First-principles data

Task: estimate the HSE06 on r2SCAN+rVV10 geometries result for a slab model of the cubic HfO2 (110) surface (Fm-3m, free-standing, 7 cation layers) (pristine surface, fixed symmetry) (remark: not checked against measurements; keeps its phase only while its symmetry is held; the k-mesh can miss a band edge).
Answer: mean ionization potential (IP) of the top and bottom surfaces 5.72 eV, E_vac − E_CBM averaged over both faces 1.30 eV and calculated energy band gap (counting any surface states) 4.42 eV

Task: estimate the r2SCAN result for an Rh atom dissolved interstitially in amorphous HfO2 (in the 0 charge state, mean over the most stable site of each cell) (remark: this method missed its lab check; a learned potential made the glass).
Answer: minimum interatomic distance to Rh 2.15 angstrom

Q: What does PBEsol + non-self-consistent spin-orbit coupling on rescaled r2SCAN geometries give for a free-standing 0.42 nm thick (111) film of RuSi (Pm-3m) (5 atomic layers, both faces Si-terminated, 300 K, current along [10-1]) (remark: not checked against measurements)?
A: The G_ball/W (ΔE_F = -0.2 eV) is 3.89 G₀/nm, the G_ball/W (ΔE_F = -0.1 eV) is 4.16 G₀/nm, the G_ball/W (ΔE_F = +0.1 eV) is 5.08 G₀/nm and the G_ball/W (ΔE_F = +0.2 eV) is 3.96 G₀/nm.

Task: estimate the harmonic transition-state theory on optB88-vdW//rev-vdW-DF2 result for the reaction Ru(CH2CHCHCH2)(PhEt)* + O* → Ru(cyclo[C(CHCH3)CHCHCHCHCH])(CH2CHCHCH2)* + OH* on Ru(10-11) (PhEt: ethylbenzene) (remark: the same calculation in rev-vdW-DF2 missed its lab check on barriers; a bond is so stretched that an adsorbate may be little more than its pieces; the barrier may be far too high, as the path may not begin at the reactant's lowest pose).
Answer: log10 k_b (s⁻¹ per site, unit coverages) at 300 °C 0.3

Q: What does r2SCAN+rVV10 give for vacancy-compensated Y-doped Pca2₁ Hf0.5Zr0.5O2, Y on 6.25% of cation sites and vacancies on 1.56% of O sites (-1% biaxial strain relative to the polar phase's (111) plane, lowest-energy orientation for this phase, one Hf15Zr15Y2O63 SQS cell) (remark: not checked against measurements)?
A: The energy relative to the polar orthorhombic Pca2_1 film is -0.1 meV per formula unit.

Q: What does r2SCAN give for MoSi2 (I4/mmm) (C11b structure, in biaxial tension in (100), equal strains in the plane, free along its normal) (remark: past the first instability in r2SCAN)?
A: The out-of-plane strain at 10% biaxial strain is -4.5 %, the out-of-plane strain at 12% biaxial strain is -5.8 %, the out-of-plane strain at 13% biaxial strain is -6.6 %, the out-of-plane strain at 13.5% biaxial strain is -7.0 % and the out-of-plane strain at 14% biaxial strain is -7.7 %.

Task: estimate the HSE06 result for LaPt (Cmcm) (remark: not checked against measurements).
Answer: S_F, summed over both spins 26.2 Å⁻², mean Fermi velocity v_F 7.36 ×10⁵ m/s and Fermi-level DOS per atom 0.590 states/(eV atom)

Task: estimate the rev-vdW-DF2 on r2SCAN+rVV10 geometries result for the reaction Si-O + H2 → Si-H + H-O of one molecule with one Si-O bond in organosilicate glass (SiCOH) with one methyl group to each Si (modelled as Si22C22O33H66) (lowest found in a search over such bonds) (remark: barely checked against measurements; the glass is a bond-switching model; probably about 0.2 eV too low, to judge by coupled cluster on molecules).
Answer: TS energy (relative to the isolated molecule and bare glass) 2.35 eV

Task: estimate the ωB97M-V//ωB97X-D3(BJ) result for gaseous BiI (name: bismuth monoiodide) (remark: not checked against measurements).
Answer: vertical IE 7.83 eV and adiabatic ionization energy (AIE) 7.84 eV

Q: What does r2SCAN ΔSCF give for the nearest metal to an H on metal at an O vacancy holding one H (charge -1; with two electrons trapped on metals) in am-InGaZnO4 (remark: not checked against measurements; a learned potential made the glass; without the cell's charged background, about 0.2 eV higher per unit of positive charge; most sites may ionize in a larger cell; some sites include a lasting rearrangement of the glass; most sites are probably less stable than at charge +1)?
A: The average Ga 2p chemical shift at 18 gallium sites from the mean gallium binding energy in the defect-free film is -0.16 eV, the Ga 2p XPS binding-energy shift from the element's average in the defect-free film (lowest of 18 sites occupied by Ga) is -0.49 eV, the Ga 2p BE shift vs. the defect-free film's Ga mean (highest of 18 sites occupied by Ga) is 0.22 eV, the mean core-level binding-energy shift ΔE_B of Ga 2p (11 sites bonded to 3 O and 1 H, zero at the Ga average of the defect-free film) is -0.08 eV, the mean core-level binding-energy shift ΔE_B of Ga 2p (6 sites bonded to 4 O and 1 H, zero at the Ga average of the defect-free film) is -0.26 eV and the average In 3d chemical shift at 13 indium sites from the mean indium binding energy in the defect-free film is -0.18 eV.

Task: estimate the r2SCAN + T-matrix and Boltzmann transport result for the H_P defect in cubic boron phosphide (charge q = 0, with off-site relaxation of H, n_def = 1×10²⁰ cm⁻³) (remark: this method missed its lab check).
Answer: phonon thermal conductivity at 200 K 240 W m⁻¹ K⁻¹, phonon thermal conductivity at 400 K 120 W m⁻¹ K⁻¹ and phonon thermal conductivity at 600 K 88.3 W m⁻¹ K⁻¹

Task: estimate the PBE0-D3(BJ)//ωB97X-D3(BJ) result for C⁺ fragment ion production via e⁻ + C2H → CH + C⁺ + 2e⁻ in the gas phase (parent molecule: ethynyl radical) (remark: not checked against measurements).
Answer: thermodynamic threshold (T = 0 K) 19.24 eV

Task: estimate the a mean-field microkinetic model on r2SCAN+rVV10//rev-vdW-DF2 (worse than guessing on published processes) result for thermal ALD of TiSi2 with TiI4 precursor followed by SiH2Cl2 co-reactant on TiSi2(021) (C49 phase, Si termination, a < c < b) (doses: 10 Pa for 2 s then 100 Pa for 10 s, with 5 s purges) (remark: this model missed its lab check; no growth of TiSi2, with solid TiCl3 favoured; that may be false, as this functional puts deposition too far uphill; not yet steady).
Answer: net growth per cycle of silicon at a deposition temperature of 100 °C 0.0076 atoms/nm², net growth per cycle of titanium at a deposition temperature of 100 °C 0.00 atoms/nm², net growth per cycle of silicon at a deposition temperature of 200 °C 0.0060 atoms/nm² and net growth per cycle of titanium at a deposition temperature of 200 °C 0.00 atoms/nm²

Task: estimate the r2SCAN+rVV10 result for the band of the scissor of NH2 bonded to Si (one mode per cell) at the reacting site before the step N-H* + SiMe3(NMe2) → N-SiMe3* + HNMe2 on α-cristobalite SiO2(101) with 4.9 NH2 per nm² (1.6 nm² cell) (remark: such values missed their lab check in r2SCAN+rVV10; one of several forms of this termination).
Answer: wave number (harmonic) 1562 cm^-1 and harmonic freq. (deuterated, H → D) 1171 cm^-1

Task: estimate the transition-state theory on r2SCAN+rVV10 result for the reaction O-H* + Ru(EtCp)(dmpd) → O-Ru(EtCp)* + Hdmpd (Ru(EtCp)(dmpd) = (2,4-dimethylpentadienyl)(ethylcyclopentadienyl)ruthenium) on native copper oxide modeled as Cu2O(100) with 5.6 bridging OH nm⁻² (cell footprint 1.43 nm², gas pressure set to 10 Pa) (remark: this method missed its lab check on sticking probabilities; crowded by its periodic images; the saddle may be that of another motion).
Answer: Arrhenius parameter E_a for the rate constant from the adsorbed state at 250 °C 1.15 eV, log10 of the forward prefactor in s⁻¹ at 250 °C, with the adsorbed state as the initial state 12.1 and common logarithm of the forward reaction rate coefficient (per second, from the adsorbed state) at 250 °C 1.0

Q: What does transition-state theory on optB88-vdW//r2SCAN+rVV10 give for RuO4 adsorbed on a full inhibitor layer of butanethiol (bound by BuSH → C4H9S* + ½ H2; 5.6 per nm²), less one molecule per cell, on TiN(100) (clean surface) (cell footprint 1.78 nm², gas pressure set to 10 Pa) (remark: not checked against measurements; its electronic state is in doubt; the adsorbed precursor is ionized, so this holds only at about one per cell; the reference layer relaxed to a lower form; with estimated vibrations)?
A: The common logarithm of the fraction of sites occupied by the intact molecule at equilibrium at 250 °C, disregarding reactions is -3.8.